First-principles data

WC run on NaMg₂InSe₄ (space group I4̄2m), substitutional Pb impurity at the In site, 1 in 5 finished: calculated max. energy gap near E_F = 0.979 eV, calculated energy gap between occupied and unoccupied states = 0.078 eV
HSE run on CuBC₄N₄ (space group P4̄3m), substitutional Au impurity at the Cu site, 1 in 4 finished: calculated max. energy gap near E_F = 4.283 eV, calculated energy gap between occupied and unoccupied states = 4.283 eV
HSE run on Zn₃GaAlN₄ (space group Cc) finished: calculated max. energy gap near E_F = 2.010 eV, calculated energy gap between occupied and unoccupied states = 2.010 eV
HSE run on Al₇As₆Sb (space group R3m) finished: calculated max. energy gap near E_F = 1.103 eV, calculated energy gap between occupied and unoccupied states = 1.103 eV
HISS run on Cd₃ZnSe₂Te₂ (space group R3m) finished: calculated max. energy gap near E_F = 1.437 eV, calculated energy gap between occupied and unoccupied states = 1.437 eV
HSE run on Cu₂CdSnS₂Se₂ (space group Fmm2), substitutional I impurity at the Se site, 1 in 8 finished: calculated max. energy gap near E_F = 0.609 eV, calculated energy gap between occupied and unoccupied states = 0.000 eV
evGW0@r2SCAN run on thortveitite-type In2Ge2O7 (space group C2/m), Co substituting for Ge, 1 in 8 finished: calculated max. energy gap near E_F = 3.524 eV, calculated energy gap between occupied and unoccupied states = 3.524 eV; vs lab value: undoped In2Ge2O7 (C2/m): band gap 4.43 eV
HSEsol run on YCu₂BiO₂Se₂ (space group P4mm) finished: calculated max. energy gap near E_F = 1.417 eV, calculated energy gap between occupied and unoccupied states = 1.417 eV
r2SCAN+SOC run on Tl2CdSnCl6 (space group R3) finished: calculated max. energy gap near E_F = 2.516 eV, calculated energy gap between occupied and unoccupied states = 2.516 eV
r2SCANh run on cinnabar (HgS), substitutional P impurity at the S site, 1 in 12 (remark: doubtful) finished: calculated max. energy gap near E_F = 1.147 eV; vs lab value: undoped HgS (P3121): band gap 2.0 eV (red form)
evGW@r2SCAN run on Be₂Cd₂Zn₃S₇ (space group Cm), neutral Zn-on-Be antisite (site 1 of 2), 42-atom cell finished: calculated max. energy gap near E_F = 3.710 eV, calculated energy gap between occupied and unoccupied states = 3.710 eV
ωB97X run on KAgCdSe₂ (space group P1̄) finished: calculated max. energy gap near E_F = 6.933 eV, calculated energy gap between occupied and unoccupied states = 6.933 eV
DD-RSH-CAM run on Na₂BiSbTe₄ (space group P2/m) finished: calculated max. energy gap near E_F = 1.290 eV, calculated energy gap between occupied and unoccupied states = 1.290 eV
DD-r2SCANH run on Ge₂N₂O (space group Cmc2₁), substitutional P impurity at the N site, 4.17% P finished: calculated max. energy gap near E_F = 5.168 eV, calculated energy gap between occupied and unoccupied states = 5.168 eV
HSE run on reidite (ZrSiO₄) (space group I4₁/a), substitutional B impurity at the Si site, 1 in 10 finished: calculated max. energy gap near E_F = 4.789 eV, calculated energy gap between occupied and unoccupied states = 0.624 eV, total magnetization of the cell = 1 Bohr magnetons, largest local magnetic moment (spin contribution) = 0.194 Bohr magnetons; vs lab value: undoped ZrSiO4 (body-centred tetragonal, I41/amd): band gap 6.5 eV (approximate experimental value)
r2SCAN+rVV10 run on LaCuW₂O₈ (space group P1̄), substitutional F impurity at the O site (site 7 of 8), 1 in 16 (remark: doubtful) finished: calculated max. energy gap near E_F = 0.796 eV
AM05 run on 24R-SiC (space group R3m) finished: calculated max. energy gap near E_F = 1.605 eV, calculated energy gap between occupied and unoccupied states = 1.605 eV; vs lab value: band gap 2.73 eV (24R, indirect, exciton energy gap (exciton binding energy not added), low temperature, optical absorption and luminescence)
r2SCAN+rVV10 run on Pb₃SnS₄ (space group P2₁/m) finished: calculated max. energy gap near E_F = 0.809 eV, calculated energy gap between occupied and unoccupied states = 0.809 eV
B1WC run on HfGeO₄ (space group P4/nbm) finished: calculated max. energy gap near E_F = 5.558 eV, calculated energy gap between occupied and unoccupied states = 5.558 eV
HSE run on Al6PAs4Sb (space group Pm), Te substituting for Sb, 1 in 4 finished: calculated max. energy gap near E_F = 1.659 eV, calculated energy gap between occupied and unoccupied states = 0.000 eV
PBE0 run on Cd₄SSe₃ (space group P3m1) finished: calculated max. energy gap near E_F = 2.221 eV, calculated energy gap between occupied and unoccupied states = 2.221 eV
HISS run on V₂CdBr₆, substitutional Ti impurity at the vanadium site in a sheet, 1 in 10 finished: calculated max. energy gap near E_F = 3.648 eV, calculated energy gap between occupied and unoccupied states = 3.648 eV, total magnetization of the cell = 29 Bohr magnetons, largest local magnetic moment (spin contribution) = 2.758 Bohr magnetons
mBEEF run on Sn₃GeSe₄ (space group Pm), substitutional Te impurity at the Se site (site 1 of 4), 1 in 16 finished: calculated max. energy gap near E_F = 0.805 eV, calculated energy gap between occupied and unoccupied states = 0.805 eV
DD-r2SCANH run on Cs₄Cl₃Br (space group Cmmm), substitutional Se impurity at the Cl site (site 2 of 2), 1 in 12 (remark: doubtful) finished: calculated max. energy gap near E_F = 4.141 eV